Computed values

formula & symmetry & case & functional & remark & isotropic ⁹⁹Tc hyperfine coupling a [MHz] & axial ⁹⁹Tc hyperfine coupling b (A∥ = a + 2b) [MHz] \\
\hline
beta-Si3N4 & P63/m & Tc on Si's site, charge -2, spin 1/2, about C1 symmetry, nucleus: Tc with 5 N at 1.96 to 2.45 Å, part of the defect and with the most spin & HSE06 & transition-metal guests' couplings missed their lab check; the orbital term is left out, and may be large & -235 & -114 \\